Simulation summary

* C in Fd-3m, Al on C's site next to a vacancy of C, charge 0, spin 1/2, about Cs symmetry, nucleus: C with 4 C at 1.53 to 1.54 Å, 5.17 Å from the atom with the most spin, mean of 2 alike: PBEsol on HSE06 geometries ¹³C Fermi contact term a 2.55 MHz, anisotropic ¹³C HFC A_aniso (A∥ = A_iso + 2A_aniso) 0.90 MHz, Voronoi spin population of the atom 0.005 electrons
* 3C-SiC in F-43m, Co on Si's site, 3C polytype, charge 0, spin 1/2, about Cs symmetry, nucleus: C with 3 Si at 1.86 to 1.90 Å and 1 Co at 1.93 Å, 1.93 Å from the atom with the most spin: r²SCAN on HSE06 geometries (remark: in a test radical the isotropic part was over 25% off the all-electron value) ¹³C Fermi contact term a -7.53 MHz, anisotropic ¹³C HFC A_aniso (A∥ = A_iso + 2A_aniso) -4.74 MHz